{"compound": "SnN", "space_group": "Fm-3m, no. 225", "method": "r2SCAN meta-GGA", "electronic density of states near the Fermi level (within about 0.2 eV) [states/eV per atom]": 0.420, "average Fermi velocity [10⁵ m/s]": 8.404, "modulus of rigidity (Hill average) [GPa]": 53.57, "polycrystalline Young's modulus (Hill) [GPa]": 143.4, "elastic modulus C11 [GPa]": 206.4, "elastic modulus C12 [GPa]": 119.2}
{"compound": "lonsdaleite-type Sn", "method": "revTPSS", "remark": "doubtful", "electronic density of states near the Fermi level (within about 0.2 eV) [states/eV per atom]": 0.047}
{"compound": "RuBiFe2O6", "space_group": "R3, no. 146", "system": "at 3 GPa", "method": "DFT (PBE)", "electronic density of states near the Fermi level (within about 0.2 eV) [states/eV per atom]": 0.527, "spin polarization near EF [%]": -91.02, "maximum atom-resolved spin moment [μB]": 3.438}
{"compound": "ordered Sn0.5Ge0.5", "space_group": "P6_3mc, no. 186", "system": "-1.2% uniaxial strain along [0001]", "method": "r2SCAN meta-GGA", "electronic density of states near the Fermi level (within about 0.2 eV) [states/eV per atom]": 0.018, "energy difference ΔE with respect to the unstrained lattice [meV atom⁻¹]": 1.546, "applied uniaxial stress (σ > 0 for tension) [GPa]": -1.421}
{"compound": "FeCoNi2", "space_group": "R-3m, no. 166", "system": "-1% biaxial strain in the (0001) plane", "method": "r2SCAN meta-GGA", "electronic density of states near the Fermi level (within about 0.2 eV) [states/eV per atom]": 0.865, "average Fermi velocity [10⁵ m/s]": 3.653, "spin polarization near EF [%]": -70.09, "maximum atom-resolved spin moment [μB]": 2.755}
{"compound": "ReMoS4", "system": "free-standing 2D crystal, +1.6% uniaxial strain in its plane, at right angles to a shortest lattice vector", "method": "DFT (PBEsol)", "electronic density of states near the Fermi level (within about 0.2 eV) [states/eV per atom]": 0.488, "energy difference ΔE with respect to the unstrained lattice [meV atom⁻¹]": 1.799, "uniaxial stress (tension positive) [N/m]": 1.400}
{"compound": "Bi2Te3-type In2Te3", "method": "r2SCAN meta-GGA", "electronic density of states near the Fermi level (within about 0.2 eV) [states/eV per atom]": 0.225}
{"compound": "PtPdNi2Ge4", "space_group": "Pm, no. 6", "system": "+2.4% biaxial strain in the (001) plane", "method": "DFT (PBE)", "electronic density of states near the Fermi level (within about 0.2 eV) [states/eV per atom]": 0.265}
{"compound": "Cd7Sn", "space_group": "P4/mmm, no. 123", "method": "DFT (PBEsol)", "electronic density of states near the Fermi level (within about 0.2 eV) [states/eV per atom]": 0.365}
{"compound": "MnFePtCo5", "space_group": "Pmmm", "method": "DFT (PBEsol)", "electronic density of states near the Fermi level (within about 0.2 eV) [states/eV per atom]": 1.250, "spin polarization near EF [%]": -40.87, "maximum atom-resolved spin moment [μB]": 3.022}
{"compound": "ordered HfSi0.5Ge0.5", "space_group": "Pmmm, no. 47", "method": "DFT (PBEsol)", "electronic density of states near the Fermi level (within about 0.2 eV) [states/eV per atom]": 0.448, "average Fermi velocity [10⁵ m/s]": 4.574}
{"compound": "PbGe", "space_group": "F-43m", "method": "DFT (PBE)", "electronic density of states near the Fermi level (within about 0.2 eV) [states/eV per atom]": 0.184, "average Fermi velocity [10⁵ m/s]": 7.920, "modulus of rigidity (Hill average) [GPa]": 17.07, "polycrystalline Young's modulus (Hill) [GPa]": 44.29, "elastic modulus C11 [GPa]": 52.81, "elastic modulus C12 [GPa]": 28.17}